We ran transition-state theory on rev-vdW-DF2//r2SCAN+rVV10 on MoCl5 adsorbed on SiO2(101) (α-cristobalite, 4.9 single SiOH/nm²) (1.63 nm² periodic slab model) (remark: not checked against measurements; includes a surface proton's move) and found that its Arrhenius activation energy of molecular desorption (250 °C) is 0.84 eV, its log10 of the rate constant of molecular desorption in s⁻¹ (150 °C) is 8.7, its log10 of the rate constant of molecular desorption in s⁻¹ (250 °C) is 10.7, its log10 of the rate constant of molecular desorption in s⁻¹ (350 °C) is 11.9 and its log10 of the rate constant of molecular desorption in s⁻¹ (450 °C) is 12.9.

When bis(tert-butylimido)bis(dimethylamido)molybdenum adsorbed on a full inhibitor layer of ethanol (bound by EtOH → C2H5O* + ½ H2; 6.7 per nm²) on clean tungsten (110) surface (1.48 nm² periodic slab model) is calculated with transition-state theory on r2SCAN+rVV10 (remark: not checked against measurements; with estimated vibrations), the Arrhenius activation energy of molecular desorption (250 °C) is 0.70 eV, the log10 of the prefactor of molecular desorption in s⁻¹ (250 °C) is 19.7, the log10 of the rate constant of molecular desorption in s⁻¹ (150 °C) is 11.4 and the log10 of the rate constant of molecular desorption in s⁻¹ (250 °C) is 13.0.